DFT results

Q: What does GGA-PBEsol give for a neutral Ag vacancy in hcp Ag [P63/mmc] (36-atom cell)?
A: The mean outward relaxation of the nearest neighbours around the defect is -0.026 Å and the largest displacement of a host atom is 0.027 Å.

Q: What does GGA-PBEsol give for a V_{W}^× center in WRe2 [P-3m1] (24-atom supercell)?
A: The mean outward relaxation of the nearest neighbours around the defect is -0.035 Å and the largest displacement of a host atom is 0.582 Å.

Q: What does GGA-PBE give for a V_{Si}^× center (site 5 of 5) in ordered Ge0.5Si2.5N4 [Pm] (28-atom supercell)?
A: The mean outward relaxation of the nearest neighbours around the defect is 0.091 Å and the largest displacement of a host atom is 0.161 Å.

Task: estimate the PBE+D3(BJ) result for a neutral Se-on-Te antisite (site 2 of 2) in Hf2SSeTe2 [Cm] (36-atom cell).
Answer: mean outward relaxation of the nearest neighbours around the defect -0.027 Å and largest displacement of a host atom 0.034 Å

Task: estimate the r²SCAN result for a V_{Mg}^× center in perovskite potassium magnesium trifluoride [Pm-3m] (40-atom supercell).
Answer: mean outward relaxation of the nearest neighbours around the defect 0.075 Å and largest displacement of a host atom 0.087 Å

Task: estimate the r²SCAN result for an As_{Sc}^× center (site 2 of 2) in Sc2AsPO8 [I-4m2] (36-atom supercell).
Answer: mean outward relaxation of the nearest neighbours around the defect 0.034 Å and largest displacement of a host atom 0.175 Å

Task: estimate the PBE+D3(BJ) result for a V_{Se}^× center (site 1 of 2) in epsilon-indium(II) selenide (32-atom supercell).
Answer: mean outward relaxation of the nearest neighbours around the defect -0.281 Å and largest displacement of a host atom 0.283 Å

Q: What does DFT-LDA give for a V_{O}^× center in magnesium metasilicate ilmenite (40-atom supercell)?
A: The mean outward relaxation of the nearest neighbours around the defect is -0.057 Å and the largest displacement of a host atom is 0.166 Å.

Task: estimate the GGA-PBE result for a neutral Si-on-Ge antisite in GeSi2 [Imm2] (30-atom cell).
Answer: mean outward relaxation of the nearest neighbours around the defect -0.044 Å and largest displacement of a host atom 0.045 Å

Q: What does GGA-PBE give for a V_{As}^× center in Ga3AsSb2 [P3m1] (24-atom supercell)?
A: The mean outward relaxation of the nearest neighbours around the defect is -0.182 Å and the largest displacement of a host atom is 0.905 Å.

Task: estimate the r²SCAN result for a V_{Zr}^× center (site 2 of 2) in HfZr2TiSi8 [Cm] (36-atom supercell).
Answer: mean outward relaxation of the nearest neighbours around the defect -0.136 Å and largest displacement of a host atom 0.215 Å

Q: What does GGA-PBE give for a neutral O vacancy (next to 1 Ga and 2 Sc) in GaScO3 [Cm] (30-atom cell)?
A: The mean outward relaxation of the nearest neighbours around the defect is -0.175 Å and the largest displacement of a host atom is 0.260 Å.

Q: What does GGA-PBE give for a V_{In}^× center (next to 1 As and 3 P) in ordered InP0.5As0.5 [R3m] (28-atom supercell)?
A: The mean outward relaxation of the nearest neighbours around the defect is -0.121 Å and the largest displacement of a host atom is 0.292 Å.

Task: estimate the rVV10 result for a neutral S-on-Nb antisite in NbMoS4 [P-6m2] (under +3% of biaxial strain in the (0001) plane, 24-atom cell).
Answer: mean outward relaxation of the nearest neighbours around the defect 0.062 Å and largest displacement of a host atom 0.143 Å

Q: What does r²SCAN give for a V_{W}^× center (next to 4 Nb and 4 W) in Nb2W3 [I4/mmm] (25-atom supercell)?
A: The mean outward relaxation of the nearest neighbours around the defect is -0.052 Å and the largest displacement of a host atom is 0.076 Å.

Q: What does r²SCAN give for a neutral Si vacancy (site 2 of 2) in HfTi7Si8 [Fmmm] (32-atom cell)?
A: The mean outward relaxation of the nearest neighbours around the defect is -0.017 Å and the largest displacement of a host atom is 0.093 Å.